{"formula": "(101)-oriented alpha-cristobalite SiO2 with 4.9 Q3 Si-OH surface sites per nm²", "case": "band of the C-O stretch of CO bonded to Ru (the lower in wavenumber of 2 such; one mode per cell) at the reacting site after the step O-H* + RuCpEt(CO)2 → O-Ru(C5H5)(CO)2* + C2H6, cell area 1.6 nm²", "xc": "r2SCAN+rVV10", "remark": "not checked against measurements; the product may have lower forms", "infrared intensity (per cell, field normal to the surface) [km/mol]": 64}